## Ti₈CuPdZn₂ intermetallic (I4/mmm)
PET-OMAD-S (machine-learned potential) results
softest optical mode frequency at q = 0 (negative if unstable): 93.35 cm⁻¹

## lead lanthanum niobium oxide (Pb₂LaNbO₆) (C2/m)
DFT-r2SCAN results
⟨d⟩ from the Pb site to its 5 NNs: 2.582 Å